Computed values

At the LAK with a full core hole on r2SCAN geometries level, an O atom (of a hydroxyl; neighbours Zn at 2.12 Å (which has 4 O), In at 2.29 Å (5 O), In at 2.60 Å (6 O); H at 0.986 Å; 0.99 Å from the defect) at interstitial H (charge +1; as a hydroxyl; nearest metals Zn at 2.6 Å, Zn at 2.6 Å, In at 2.8 Å, In at 2.9 Å and Ga at 3.2 Å) in low-density amorphous InGaZnO4 (5.24 g/cm³) (remark: such values missed their lab check; a learned potential made the glass) shows a defect-induced shift of the same atom's O K-edge onset of 1.59 eV and an O K-edge XAS centroid shift vs. the same atom in the defect-free structure of 0.78 eV.